Computed values

low-density a-InGaZnO4 model with ρ = 5.53 g·cm⁻³, metal with a share of the trapped electrons at an O vacancy (charge 0); r2SCAN (remark: such values missed their lab check, which had only other elements; a learned potential made the glass; some sites may ionize in a larger cell; some sites include a lasting rearrangement of the glass); size of the quadrupole coupling C_Q of ¹¹⁵In (mean over 25 sites where that is In): 270 MHz; size of the quadrupole coupling C_Q of ¹¹⁵In (lowest of 25 sites where that is In): 91 MHz; size of the quadrupole coupling C_Q of ¹¹⁵In (highest of 25 sites where that is In): 432 MHz; scatter (1σ) of the size of the quadrupole coupling C_Q of ¹¹⁵In (over 25 sites where that is In): 84 MHz; size of the quadrupole coupling C_Q of ¹¹⁵In (mean over the 3 sites where it's bonded to 3 O): 294 MHz; size of the quadrupole coupling C_Q of ¹¹⁵In (mean over the 20 sites where it's bonded to 4 O): 268 MHz